DFT results

[r2SCAN+rVV10 with HSE06 band edges] ZrMo2O8 [C2/m], Nb on Mo's site, in the growth that favours it most: formation energy with Fermi level in mid gap = 1.56 eV
[r2SCAN+rVV10] LiI(100) with a Nb21S8(110) overlayer (remark: this method failed a lab check: work of separation): work of separation = 0.66 J/m²
[r2SCAN meta-GGA] Sr4ZnAl [P4/mmm, no. 123]: states at Fermi level = 0.55 per eV per atom, unenhanced Sommerfeld coefficient = 7.74 mJ/(mol K²)
[r2SCAN with spin–orbit coupling] MnNi15As4 [P4/mmm, no. 123]: magnetic anisotropy constant = 0.032 MJ/m³, magnetic anisotropy energy = 0.0076 meV per magnetic atom
[HSE06 hybrid DFT] CuCdGaS3 [Cm, no. 8], Cu vacancy defect (remark: further charges may be stable): transition level above valence band (0/-1) = 0.07 eV, transition level below conduction band (0/-1) = 1.35 eV
[r2SCAN with spin–orbit coupling] CrTi2S4 [C2/m, no. 12]: magnetic anisotropy constant = 0.016 MJ/m³, magnetic anisotropy energy = 0.012 meV per magnetic atom
[r2SCAN with spin–orbit coupling] CrFeAs [P-62m]: orbital moments (spins along c, Cr) = -0.005 μB, orbital moments (spins along c, Fe) = 0.050 μB, orbital moments (spins along a, Cr) = -0.005 μB, orbital moments (spins along a, Fe) = 0.066 μB
[HSE06 with spin–orbit coupling] Ca2Sc2Si2O [I4/mmm]: undoped conductivity over relaxation time (a, 300 K) = 15 ×10¹⁸ per Ω m s, undoped conductivity over relaxation time (a, 600 K) = 20 ×10¹⁸ per Ω m s, undoped conductivity over relaxation time (a, 900 K) = 27 ×10¹⁸ per Ω m s, undoped conductivity over relaxation time (c, 300 K) = 14 ×10¹⁸ per Ω m s, undoped conductivity over relaxation time (c, 600 K) = 17 ×10¹⁸ per Ω m s, undoped conductivity over relaxation time (c, 900 K) = 20 ×10¹⁸ per Ω m s
[r2SCAN meta-GGA] Ba2Cu3Au [Fmmm]: field gradient Vzz (Au) = 24.6 ×10²¹ V/m², field gradient's asymmetry (Au) = 0.05, quadrupole coupling size (Au) = 325 MHz, highest NQR line (Au) = 163 MHz
[r2SCAN+rVV10] C18H24Au2Cl2N8P2 [P-1, no. 2], Au-197 Moessbauer spectrometry: quadrupole splitting (Au) = -6.31 mm/s, field gradient Vzz (Au) = -59.5 ×10²¹ V/m², field gradient's asymmetry (Au) = 0.08
[r2SCAN+U] SrCrO3 [I4/mcm, no. 140]: largest spin moment within a sphere = 1.62 μB [measured: SrCrO3 (tetragonal perovskite, P4/mmm): ordered moment = 0.8 μB (for Cr, minority tetragonal phase)]
[HSE06 with spin–orbit coupling] cubic K2PtBr6 [Fm-3m]: undoped carriers of each sign (900 K) = 1.2e+15 per cm³
[MS2] tetragonal TlInTe2 [I4/mcm]: calculated band gap = 0.48 eV [measured: band gap = 0.86 eV (indirect)]
[r2SCAN meta-GGA] CaMgGeO4 [Pnma], neutral Ca vacancy, Ca-rich: unrelaxed formation energy = 12.07 eV
[r2SCAN meta-GGA] RhCu6Au [P4/mmm, no. 123], Au-197 Moessbauer spectrometry: quadrupole splitting (Au) = -0.09 mm/s, field gradient Vzz (Au) = -0.87 ×10²¹ V/m², field gradient's asymmetry (Au) = 0.00
[r2SCAN+rVV10 with HSE06 band edges] Rb5LiO2Te [P4/mmm, no. 123], Te-on-O antisite: classical barrier to nonradiative capture (electron capture at charge +1) = 0.24 eV, emission peak if radiative (electron capture at charge +1) = 0.79 eV
[r2SCAN with HSE06 band edges] Sr3InRhO6 [R-3c], Fe on Rh's site: unpaired electrons (charge -1) = 4
[r2SCAN meta-GGA] Ba6PdPt2Au [R3]: quadrupole coupling size (Au) = 70.0 MHz, highest NQR line (Au) = 35.0 MHz
[r2SCAN meta-GGA] Ba2GeTe2F2 [P-4m2, no. 115] (remark: signs depend on the cell's orientation): second-harmonic coefficient (d31) = -0.74 pm/V
[r2SCAN+rVV10] TlHgInI2 [P21/m]: field gradient Vzz (Tl) = 2.35 ×10²¹ V/m², field gradient's asymmetry (Tl) = 0.60, field gradient Vzz (Hg) = 3.51 ×10²¹ V/m², field gradient's asymmetry (Hg) = 0.77, quadrupole coupling size (Hg) = 32.9 MHz, highest NQR line (Hg) = 18.0 MHz
[r2SCAN meta-GGA] CoAu2F8 [C2/m, no. 12]: Curie Weiss temperature = -5.4 K
[r2SCAN with spin–orbit coupling] VFe4 [I4/m]: orbital moments (spins along c, Fe) = 0.050 μB, orbital moments (spins along a, Fe) = 0.048 μB
[r2SCAN meta-GGA] HfIrAuZn [I-4m2, no. 119], Au-197 Moessbauer spectrometry: quadrupole splitting (Au) = 0.57 mm/s, field gradient Vzz (Au) = 5.37 ×10²¹ V/m², field gradient's asymmetry (Au) = 0.00
[r2SCAN+rVV10] MgAu2F12 [P-4m2, no. 115]: quadrupole coupling size (Au) = 242 MHz, highest NQR line (Au) = 121 MHz
[r2SCAN+U] EuB6 [Pm-3m, no. 221]: Curie Weiss temperature = 12 K [measured: Curie-Weiss temperature = 15 K (magnetic susceptibility)]
[r2SCAN+rVV10 with HSE06 band edges] hexagonal antiperovskite Ba3SbN, N vacancy defect (remark: further charges may be stable): transition level above valence band (+3/+2) = 0.30 eV, transition level above valence band (+2/+1) = 1.22 eV, transition level below conduction band (+2/+1) = 0.21 eV, transition level above valence band (+1/0) = 1.43 eV
[r2SCAN meta-GGA] TiRh2P12 [C2/c, no. 15]: energy above hull = 30 meV/atom
[r2SCAN with spin–orbit coupling] YVFe2 [P4/mmm, no. 123]: magnetic anisotropy constant = 0.42 MJ/m³, magnetic anisotropy energy = 0.057 meV per magnetic atom, magnetic anisotropy field = 2.2 T, magnetic hardness parameter = 1.52, bound on the energy product = 45 kJ/m³
[r2SCAN with HSE06 band edges] double perovskite Sr2NdTaO6, W incorporated on the Ta sublattice, defect formation energy minimized over growth conditions (remark: further charges may be stable): formation energy with Fermi level at valence band top (charge +1) = -3.18 eV, formation energy with Fermi level at valence band top (charge 0) = 0.96 eV, formation energy with Fermi level at valence band top (charge -1) = 5.55 eV, formation energy with Fermi level at valence band top (charge -2) = 10.60 eV, formation energy with Fermi level at valence band top (charge -3) = 16.79 eV
[r2SCAN with spin–orbit coupling] CsCrGeTe3 [P21/m]: orbital moments (spins along b, Ge) = 0.002 μB, orbital moments (spins along [0.13 0 1], Cr) = 0.025 μB, orbital moments (spins along [0.13 0 1], Ge) = 0.000 μB
[r2SCAN with HSE06 band edges] Ba2SrWO6 [R-3], V on W's site, in the growth that favours it most: formation energy with Fermi level at valence band top (charge +2) = -0.51 eV, formation energy with Fermi level at valence band top (charge +1) = 0.32 eV, formation energy with Fermi level at valence band top (charge 0) = 2.10 eV
[r2SCAN with spin–orbit coupling] SrAg6F8 [R-3, no. 148] (remark: The undoped crystal's own electrons and holes change the coefficient by 10 μV/K or more up to 10¹⁸ per cm³ at 600 K and up to 10¹⁹ at 900 K, and the second set's often at heavier doping and lower temperature too. Those values, of which some even have their sign reversed, hang on the gap, and on giving electrons and holes the same relaxation time. r2SCAN usually makes a gap too narrow. HSE06 gives these bands a gap of 2.39 eV; The holes are so heavy that they may hop rather than move in bands, which the calculation assumes): undoped Seebeck coefficient (600 K) = -918 μV/K